the gas-phase ion-pair formation e⁻ + BMe(NH3) → B(NH3)⁺ + CH3⁻ + e⁻
functional: PBE0-D3(BJ)//ωB97X-D3(BJ)
remark: not checked against measurements
thermochemical threshold at 0 K: 9.83 eV

gas-phase ion-pair formation e⁻ + GeHMeCl → GeMeCl⁺ + H⁻ + e⁻
functional: ωB97M-V//ωB97X-D3(BJ)
remark: not checked against measurements
thermochemical threshold at 0 K: 9.79 eV

dissociative electron attachment to gas-phase InH(OH)₂ yielding H⁻ and In(OH)₂
functional: B2GP-PLYP-D3(BJ)//ωB97X-D3(BJ)
remark: not checked against measurements
thermochemical threshold at 0 K: 2.29 eV

gas-phase dissociative ionization e⁻ + SiH2MeCl → SiH2Cl + CH3⁺ + 2 e⁻
functional: ωB97M-V//ωB97X-D3(BJ)
remark: not checked against measurements
thermochemical threshold at 0 K: 13.67 eV

gas-phase DI channel e⁻ + HNO → 2e⁻ + NH⁺ + O
functional: r2SCAN-D4//ωB97X-D3(BJ)
remark: not checked against measurements; a ground state's spin is unsure
thermochemical threshold at 0 K: 18.55 eV

fragmentation of a free PtO molecule into the Pt⁻ anion and atomic oxygen upon electron capture
functional: ωB97M-V//ωB97X-D3(BJ)
remark: not checked against measurements; includes a large, rough spin-orbit shift
thermochemical threshold at 0 K: 1.93 eV

gas-phase dissociative electron attachment e⁻ + Si(NMe2)3(OMe) → Si(NMe2)2(OMe)⁻ + NMe2
functional: B2GP-PLYP-D3(BJ)//ωB97X-D3(BJ)
remark: not checked against measurements
thermochemical threshold at 0 K: 3.29 eV

gas-phase dissociative ionization e⁻ + MoO2Cl2(NMe3) → MoO2Cl2⁺ + NMe3 + 2 e⁻
functional: r2SCAN-D4//ωB97X-D3(BJ)
remark: not checked against measurements
thermochemical threshold at 0 K: 12.23 eV